solid FeTi2(OiPr)9Cl (molecular crystal in P-1 with Z = 2 in the primitive cell, ordered approximant of a disordered structure) was studied in rev-vdW-DF2, where its dens. equals 1.306 g/cm³. A Zn atom (bonded to 4 O at 1.88 to 2.20 Å) in a-Ga-Zn-O (cation ratio Ga:Zn = 1:1) (undefected host, quenched structure no. 8) was studied in LAK on r²SCAN geometries (remark: such values missed their lab check; a learned potential made the glass), where its ⁶⁷Zn C_Q equals 31.7 MHz.